Simulation summary

Calculations on ZrNiGa in P-62m (r2SCAN structure) with HSE06 + Boltzmann transport with a constant mean free path (remark: the same calculation in r2SCAN missed its lab check; so anisotropic that a polycrystal's value can lie far from the mean; numerically unsure, as it hardly conducts in one direction) yield an apparent carrier concentration from the magnitude of the mean Hall coefficient at 295 K of 0.390 ×10²² cm⁻³. With r2SCAN + SOC + Boltzmann transport with a constant mean free path, we obtain for LuAgPb in P-62m, No. 189 (r2SCAN structure) (remark: the same calculation in r2SCAN missed its lab check; so anisotropic that a polycrystal's value can lie far from the mean) an apparent carrier concentration from the magnitude of the mean Hall coefficient at 295 K of 0.506 ×10²² cm⁻³ and a μ_Hall/ℓ (T = 295 K, MFP ℓ in nm) of 1.26 cm² V⁻¹ s⁻¹. Calculations on Tl in P63/mmc (r2SCAN structure) with LAK + Boltzmann transport with a constant mean free path (remark: the same calculation in r2SCAN missed its lab check) yield an apparent carrier concentration from the magnitude of the mean Hall coefficient at 295 K of 7.26 ×10²² cm⁻³ and a μ_Hall/ℓ (T = 295 K, MFP ℓ in nm) of 0.750 cm² V⁻¹ s⁻¹. Calculations on CaBe2Ge2 in P4/nmm, No. 129 (r2SCAN structure) with r2SCAN + Boltzmann transport with a constant mean free path (remark: this method missed its lab check; so anisotropic that a polycrystal's value can lie far from the mean) yield an apparent carrier concentration from the magnitude of the mean Hall coefficient at 295 K of 1.32 ×10²² cm⁻³ and a μ_Hall/ℓ (T = 295 K, MFP ℓ in nm) of 2.23 cm² V⁻¹ s⁻¹. Calculations on LuNiGa in Pnma, No. 62 (r2SCAN structure, axes b < a < c) with r2SCAN + SOC + Boltzmann transport with a constant mean free path (remark: the same calculation in r2SCAN missed its lab check; so anisotropic that a polycrystal's value can lie far from the mean) yield an apparent carrier concentration from the magnitude of the mean Hall coefficient at 295 K of 3.20 ×10²² cm⁻³ and a μ_Hall/ℓ (T = 295 K, MFP ℓ in nm) of 1.31 cm² V⁻¹ s⁻¹. Calculations on La4MgIr in F-43m, No. 216 (r2SCAN structure) with PBEsol + Boltzmann transport with a constant mean free path (remark: the same calculation in r2SCAN missed its lab check) yield an apparent carrier concentration from the magnitude of the mean Hall coefficient at 295 K of 2.88 ×10²² cm⁻³ and a μ_Hall/ℓ (T = 295 K, MFP ℓ in nm) of 0.510 cm² V⁻¹ s⁻¹. With LAK + Boltzmann transport with a constant mean free path, we obtain for CaAu2Ge2 in I4/mmm (r2SCAN structure) (remark: the same calculation in r2SCAN missed its lab check) an apparent carrier concentration from the magnitude of the mean Hall coefficient at 295 K of 8.30 ×10²² cm⁻³ and a μ_Hall/ℓ (T = 295 K, MFP ℓ in nm) of 0.519 cm² V⁻¹ s⁻¹. With r2SCAN + Boltzmann transport with a constant mean free path, we obtain for Sc2Pt in Pnma, No. 62 (r2SCAN structure, axes b < a < c) (remark: this method missed its lab check; the bands' parts of the mean Hall coefficient nearly cancel, so unequal scattering could change even its sign; so anisotropic that a polycrystal's value can lie far from the mean) an apparent carrier concentration from the magnitude of the mean Hall coefficient at 295 K of 13.6 ×10²² cm⁻³ and a μ_Hall/ℓ (T = 295 K, MFP ℓ in nm) of 0.216 cm² V⁻¹ s⁻¹. With HSE06 + Boltzmann transport with a constant mean free path, we obtain for Mg2Pb in Pnma, No. 62 (r2SCAN structure, axes b < a < c) (remark: the same calculation in r2SCAN missed its lab check) an apparent carrier concentration from the magnitude of the mean Hall coefficient at 295 K of 1.39 ×10²² cm⁻³ and a μ_Hall/ℓ (T = 295 K, MFP ℓ in nm) of 1.59 cm² V⁻¹ s⁻¹. With LAK + Boltzmann transport with a constant mean free path, we obtain for Pt2In3 in P-3m1 (r2SCAN structure) (remark: the same calculation in r2SCAN missed its lab check) an apparent carrier concentration from the magnitude of the mean Hall coefficient at 295 K of 1.13 ×10²² cm⁻³ and a μ_Hall/ℓ (T = 295 K, MFP ℓ in nm) of 2.87 cm² V⁻¹ s⁻¹. With r2SCAN + SOC + Boltzmann transport with a constant mean free path, we obtain for FeB-type HfSi (r2SCAN structure, axes b < c < a) (remark: the same calculation in r2SCAN missed its lab check) an apparent carrier concentration from the magnitude of the mean Hall coefficient at 295 K of 0.357 ×10²² cm⁻³ and a μ_Hall/ℓ (T = 295 K, MFP ℓ in nm) of 4.34 cm² V⁻¹ s⁻¹. With r2SCAN + Boltzmann transport with a constant mean free path, we obtain for KRh2As2 in I4/mmm (r2SCAN structure) (remark: this method missed its lab check; so anisotropic that a polycrystal's value can lie far from the mean) an apparent carrier concentration from the magnitude of the mean Hall coefficient at 295 K of 0.822 ×10²² cm⁻³ and a μ_Hall/ℓ (T = 295 K, MFP ℓ in nm) of 3.05 cm² V⁻¹ s⁻¹.